First-principles data

We ran GFN1-xTB (tight binding) on laitakarite (Bi4Se3) (-3% [1-100] uniaxial strain) and found that its strain energy is 3.930 meV atom⁻¹ and its σ (uniaxial, tension positive) is -1.488 GPa.

When half-Heusler TiPtGe (+1.5% strain along [110], no Poisson relaxation) is calculated with mBEEF, the strain energy is 2.834 meV atom⁻¹ and the σ (uniaxial, tension positive) is 3.913 GPa.

We ran PET-OMat-S (machine-learned potential) on SnGeSi4 in I-4m2 (-0.75% biaxial strain in the (001) plane) and found that its strain energy is 1.038 meV atom⁻¹ and its average in-plane normal stress (+ tensile, − compressive) is -0.970 GPa.

We ran PET-OMat-S (machine-learned potential) on Al2 Co3 W1 in P4/mmm (-1.5% isotropic strain within the (001) plane) and found that its strain energy is 5.914 meV atom⁻¹ and its average in-plane normal stress (+ tensile, − compressive) is -5.320 GPa.

When Bi4 Mg1 O8 in P-1 ((001) in-plane biaxial strain of +2%, no out-of-plane cell relaxation) is calculated with DFT (PBEsol), the strain energy is 7.834 meV atom⁻¹ and the average in-plane normal stress (+ tensile, − compressive) is 3.933 GPa.

We ran PET-OMAD-S (machine-learned potential) on Cu3Sc3SiSe8 in P-4 (-1.2% biaxial strain in the (001) plane) and found that its strain energy is 0.540 meV atom⁻¹ and its average in-plane normal stress (+ tensile, − compressive) is -0.281 GPa.

We ran BEEF-vdW on Ca1 S1 in P6_3/mmc (-0.5% [11-20] uniaxial strain) and found that its strain energy is 0.191 meV atom⁻¹ and its σ (uniaxial, tension positive) is -0.436 GPa.

We ran PET-OMAD-S (machine-learned potential) on Cu (-1% [001] uniaxial strain) and found that its strain energy is 0.241 meV atom⁻¹ and its σ (uniaxial, tension positive) is -0.673 GPa.

We ran PET-OMat-S (machine-learned potential) on Cd1 Mg2 Te6 Zn3 in P3m1 (+2.4% isotropic strain within the (0001) plane) and found that its strain energy is 8.162 meV atom⁻¹ and its average in-plane normal stress (+ tensile, − compressive) is 1.632 GPa.

We ran DFT (LDA) on Ge3 Si6 Sn1 in R3m (-1.2% isotropic strain within the (0001) plane) and found that its strain energy is 3.281 meV atom⁻¹ and its average in-plane normal stress (+ tensile, − compressive) is -2.053 GPa.

We ran Stillinger-Weber (force field) on Hg1 S1 Te4 Zn4 in R3m (+1% [1-100] uniaxial strain) and found that its strain energy is 0.480 meV atom⁻¹ and its σ (uniaxial, tension positive) is 0.551 GPa.

When Cd1 O4 Zn3 in R3m (-2.4% isotropic strain within the (11-20) plane) is calculated with SevenNet-l3i5 (machine-learned potential), the strain energy is 8.597 meV atom⁻¹ and the average in-plane normal stress (+ tensile, − compressive) is -4.148 GPa.